Calculated properties

When an O atom (bonded to 2 In and 1 Zn; 3.71 Å from the defect) at an O vacancy holding one H (charge -1; as H on metal; the missing O was bonded to 2 In and 2 Zn; nearest metals In at 1.4 Å, In at 2.3 Å, Zn at 2.4 Å, Zn at 3.1 Å and Zn at 3.1 Å) in amorphous indium gallium zinc oxide with an atomic ratio of In:Ga:Zn = 2:1:3 is calculated with HSE06 on r2SCAN geometries (remark: such values missed their lab check; a learned potential made the glass; it may ionize in a larger cell; metals trap two of the electrons, and in HSE06 such forms are almost never as stable as charge +1), the ¹⁷O QCC (C_Q) is 5.30 MHz.
We ran BEEF-vdW on rev-vdW-DF2 geometries on an ordered monolayer of the thiol C11H24OS (R-SH → RS* + H*, R = 11-hydroxyundecyl, H* on a surface anion) on uncoated GaN(10-10) substrate (molecules packed at 4.06 per nm², 2 to a cell) (remark: not checked against measurements) and found that its per-molecule reaction energy ΔEr (from the uncoated surface and gaseous reactant, ΔEr < 0 favorable) is -3.19 eV.
When a Ti dopant on a Hf site adjacent to a N dopant on an O site in zircon-type HfSiO4 (charge +1, atom: N with 1 O at 1.51 Å, 1 Si at 1.77 Å, 1 Ti at 2.16 Å and 1 Hf at 2.30 Å, part of the defect) is calculated with DFT-r2SCAN, the N Bader charge q (ground state) is -1.02 e.
When a C vacancy adjacent to antisite Si on the C sublattice in 4H-SiC [P63mc] (both defects at cubic (k) sites of the C sublattice, net magnetic moment 0 μB when the charge is +2 and 1 μB when it is +1) is calculated with DFT-r2SCAN (remark: such energies were too low in their lab check), the vertical PL energy, conduction band electron captured by the defect at q = +2 is 1.33 eV, the vertical electron photoionization energy of the defect in charge state +1 is 2.28 eV, the Eem^vert (h⁺ capture, initial q = +1) is 0.33 eV and the vertical optical transition energy for hole ionization at q = +2 is 1.27 eV.
When CO2 on Si-terminated Mo3Si(110) with 17.0 O atoms per nm² preadsorbed (supercell area of 1.35 nm²) is calculated with r2SCAN+rVV10//rev-vdW-DF2 (remark: the same calculation in rev-vdW-DF2 missed its lab check on clean surfaces; the surface itself rearranges; the layer rearranges into a lower form than its reference; an adsorbed state may be short-lived; the layer has a lower arrangement that the search missed; the search may have missed a lower arrangement of the layer; may include a further rebuilding of the surface), the ΔE_ads (negative for stable adsorption) is -0.37 eV.
We ran DFT-HSE06 on a Tc dopant on a Zr site in monoclinic ZrO2 (overall spin moment 1 μB when the defect charge is +2, 2 μB when it is +1) (remark: such values missed their lab check) and found that its PL band width W(0 K) for electron capture by the +2 state is 0.54 eV.
When the band of the Si-O stretch of OH bonded to Si and Zr (one mode per cell) at the reacting site after the step Zr-O-H* + HfCl4 → Zr-O-HfCl3* + HCl (earlier: ZrCl4 binds at O-H and loses Cl as HCl, then H2O replaces the grafted group's Cl with OH, releasing HCl (three times)) on α-cristobalite SiO2(101) with a single-silanol density of 4.9 nm⁻² (1.6 nm² surface cell) is calculated with r2SCAN+rVV10 (remark: such values missed their lab check in r2SCAN+rVV10; the product may have lower forms; less sure, as it couples to atoms that were held), the harmonic normal-mode frequency is 823 cm-1 and the harmonic freq. (deuterated, H → D) is 794 cm-1.
We ran HSE06 ΔSCF on r2SCAN+rVV10 geometries on a surface Hf atom (bonded to 6 O, and to N of the adsorbate; 1.3 Å below the adsorbate-free surface's top heavy atom; one of 2 alike) beside reacted benzotriazole (split into C6H4N3 (on Hf) and H (on O)) on bare (-111) surface of monoclinic HfO2 (adsorbate coverage of 0.76 per nm²) (remark: its lab check passed, but had no case like this; its calibration, in a metal, may not carry over; other products may be lower; less sure for a transition metal in a compound) and found that its Hf 4f7/2 BE (vs. E_vac of the adsorbate-free surface, one-point calibration to experiment) is 21.48 eV.